DFT results

compound  space group  functional  remark  energy of mixing from BaO and SrO in the P63/mmc structure [meV/atom]
BaSr2O3  Cmcm  HSE06  doubtful: it includes the strain energy of another functional's geometry  17.04